Calculated properties

RbPaSe2Cl [P21/m] | r2SCAN+rVV10 | number of electrons in occupied 4p states per Rb atom 6.0 | rubidium 4p band centre (filled states only, valence band top at zero) -11.54 eV | number of electrons in occupied 6d states per Pa atom 2.3 | number of electrons in occupied 5f states per Pa atom 1.8 | protactinium 5f band centre (filled states only, valence band top at zero) -1.06 eV | number of electrons in occupied 4p states per Se atom 4.6